DFT results

PBE against the same structure gives Ca3WO6 [P21/c] (compare: structure) an energy with respect to the lower-energy polymorph reported for the trial (PBE) of 24 meV per atom.

PBE against the same structure gives NaAlS2 [R-3m, No. 166] (compare: structure) an energy with respect to the lower-energy polymorph reported for the trial (PBE) of 44 meV per atom.

PBE against the same structure gives Sc3Pt2 [R-3, No. 148] (compare: structure) an energy with respect to the lower-energy polymorph reported for the trial (PBE) of 24 meV per atom.